DFT results

crystal	symmetry	system	functional	remark	result	observed
Nb₄TaC₅	R3̄m, #166	+4.5% biaxial strain in the (0001) plane	PBEsol	doubtful: the k-mesh, or the interpolation on it, may be too coarse	D(E) averaged from about 0.2 eV below to about 0.2 eV above E_F 0.413 states/eV per atom	-
Al₂PBi	R3̄m, #166	-	PBEsol	-	mass density 5.960 g cm⁻³; mean nearest-neighbor separation 2.644 angstrom; lattice parameter a 3.690 angstrom; c lattice constant 20.84 angstrom; average Bi-site bond length (6 nearest neighbors) 3.005 angstrom	-
Pb₄MgSSe₄	I4mm, #107	-	PET-MAD-S 1.6 (machine-learned potential)	-	average volume per atom 27.6 Å^3/atom	-
GeCrTe3	-	sheet	rSCAN	-	largest atomic spin magnetic moment 2.958 μ_B	-
Sn2SSe	-	sheet	PBEsol	-	ionization potential (IP) 4.43 eV	-
PbTiCSn	Pmm2	at 1 GPa	LDA	doubtful	mean magnitude of the group velocity on the Fermi surface 4.007 10⁵ m/s	-
Mg₅S₄Se	Cm, #8	-	PBEsol	-	average volume per atom 23.2 Å^3/atom	-
PdK₂F₄	I4/mmm, #139	-	PBEsol	-	formation energy from the elements -2.09 eV/atom	-
CuNaAs	P6₃/mmc, #194	-	r2SCAN	-	D(E) averaged from about 0.2 eV below to about 0.2 eV above E_F 0.613 states/eV per atom; G_H 21.38 GPa; modulus of elasticity (Hill average) 55.45 GPa; C11 124.9 GPa; C12 69.93 GPa; C13 17.63 GPa	-
MoWCo₂O₈	P2, #3	-3.6% uniaxial strain along [100], other dimensions held	PBEsol+U	-	largest atomic spin magnetic moment 2.673 μ_B	-
AlB2-type YB₂	-	-	CHGNet 0.3.0 (machine-learned potential)	-	min. optical phonon freq. at Γ (imag. as negative) 228.9 cm⁻¹	-
Nb₃TaN₄	Pmm2, #25	-3% uniaxial strain along [010]	PBE	doubtful: the gap is so narrow that the bands may be inverted	harmonic mean of the directional hole effective masses 0.830 m₀	-
Ta2NbN3	P-62m	at 8 GPa	RPBE	-	N(E_F) 0.118 states/eV per atom	-
TaLaSn₂O₆	C2/m, #12	-	PBEsol	-	average Sn-site bond length (5 nearest neighbors) 2.460 angstrom	-
PtCrK₄F₁₂	R3̄m, #166	-	PBEsol	doubtful	D(E) averaged from about 0.4 eV below to about 0.4 eV above E_F 0.220 states/eV per atom; spin polarization near E_F 96.54 %	-
Ti₄TaC₅	R3̄m, #166	-1.5% uniaxial strain along [0001]	PET-MAD-S 1.6 (machine-learned potential)	-	average volume per atom 10.3 Å^3/atom	-
SnO₂	P6₂22, #180	at 6 GPa	PBE0@PBE	-	calculated band-gap energy 4.08 eV	SnO2 (P42/mnm): band gap = 3.5 eV (n-type electrode)
Mg₂AsI	R3m, #160	+3% uniaxial strain along [11-20]	PBEsol	-	calculated band-gap energy 0.53 eV	-
ZrO2	P42/nmc	+2% biaxial strain in the (001) plane	PBE	-	lattice parameter a 3.695 angstrom; c lattice constant 5.242 angstrom; mass density 5.718 g cm⁻³; mean nearest-neighbor separation 2.099 angstrom; distance from zirconium to the closest atom in its first coordination shell 2.099 angstrom; distance from Zr to its farthest first-shell neighbor 2.099 angstrom	unstrained ZrO2 (tetragonal, P42/nmc): a = 5.11 Å (face-centred fluorite-type cell), density = 6.09 g/cm³ (ceramic, Y2O3-stabilised)
cubic Laves phase LaAl2	Fd-3m	-	PBEsol	-	D(E) averaged from about 0.2 eV below to about 0.2 eV above E_F 0.642 states/eV per atom; G_H 48.32 GPa; modulus of elasticity (Hill average) 118.3 GPa; C11 145.9 GPa; C12 34.42 GPa; C44 43.92 GPa	C11 = 144 GPa
ScBN₂	P6̄2m, #189	on the lattice of AlBN2	rev-vdW-DF2	-	mean nearest-neighbor separation 1.529 angstrom; average Sc-site bond length (3 nearest neighbors) 1.888 angstrom	-
AlTiNbC	P3̄m1, #164	-	LDA	-	D(E) averaged from about 0.4 eV below to about 0.4 eV above E_F 0.343 states/eV per atom	-
Sn₃GeO₄	C2/m, #12	at 6 GPa	PBE0@PBE	-	calculated band-gap energy 2.62 eV	-
FeLi₂Te₂	P4̄m2, #115	+0.5% biaxial strain in the (001) plane	PBE	not the ground state; doubtful	D(E) averaged from about 0.2 eV below to about 0.2 eV above E_F 0.829 states/eV per atom	-
SiGe	Pmma, #51	+1.2% uniaxial strain along [001]	PBE	-	ΔE vs. the undeformed cell 0.996 meV per atom; σ_uniaxial (tensile > 0) 1.268 GPa	-
BeMgSe₄	P2₁/c, #14	-	PBE	-	formation energy from the elements -0.53 eV/atom	-
In₆Te₃Se₂S	Cm, #8	-	MACE-MPA-0+D3(BJ) (machine-learned potential)	-	average volume per atom 32.1 Å^3/atom	-
Ni₃Mg₂P	R3̄m, #166	+1% uniaxial strain along [0001]	PBE	-	average volume per atom 13.1 Å^3/atom	-
TiAl₂SrO₆	P4/mmm, #123	-	PBE	-	calculated band-gap energy 0.40 eV	-
Zr₂N	P4₂/mnm, #136	-	PW91	-	calculated band-gap energy 0.00 eV	-
Sn₂PbSrO₆	P4/mmm, #123	-	PBE	-	average volume per atom 14.0 Å^3/atom	-
rhombohedral Bi	R-3m	-	PBE	-	direction-averaged ω_p 2.198 eV; basal-plane Drude plasma energy ħω_p 2.356 eV; basal-plane resistivity scaling figure of merit (ρ_0λ) 76.97 10⁻¹⁶ Ω m²	-